DFT results

Within r2SCAN+U shifted to the HSE06 gap, TaCrPtO6 [P4_2nm] is found to have a static index of refraction (electronic only) of 2.41, an electronic dielectric constant of 5.82, a real refractive index (589 nm) of 2.52, a long-wavelength birefringence of 0.150, a Δn(589 nm) of 0.166 and a threshold energy for direct absorption of 1 per micrometer of 3.20 eV.
Within r2SCAN, Al3Cu2Ru [P4/mmm] is found to have a single-crystal elastic constant C11 of 253 GPa, a single-crystal elastic constant C12 of 129 GPa, a single-crystal elastic constant C13 of 108 GPa, a single-crystal elastic constant C33 of 239 GPa, a single-crystal elastic constant C44 of 114 GPa and a single-crystal elastic constant C66 of 115 GPa.
La2Zn6Ge3 [P-62m] was studied in r2SCAN, where its absorptive part of the interband relative permittivity at 3 eV equals 21 and its absorptive part of the interband relative permittivity at 5 eV equals 8.8.
Within r2SCAN+U, AuFeO4 [I4_1md] is found to have a minimum iron–oxygen bond distance d_min of 1.96 Å and a minimum gold–oxygen bond distance d_min of 1.99 Å.
Within r2SCAN+rVV10, Pd2Te3Se [C2/m] is found to have a Vzz(Se) of -3.42 ×10²¹ V/m² and an EFG asymmetry (Se) of 0.27.
SiBiP [Cc] was studied in r2SCAN+rVV10, where its average interband dielectric loss factor ε″ over the 800–2500 nm band equals 1.2.
LiLuC2O6 [R-3] was studied in r2SCAN, where its cell volume per atom equals 10 Å3/atom.
Y2ZrGa9 [P4/mmm] was studied in r2SCAN, where its Y 4d partial density of states at the Fermi level per eV per Y atom equals 0.36, its Zr 4d partial density of states at the Fermi level per eV per Zr atom equals 0.56, its Ga 4s partial density of states at the Fermi level per eV per Ga atom equals 0.079 and its Ga 4p partial density of states at the Fermi level per eV per Ga atom equals 0.21.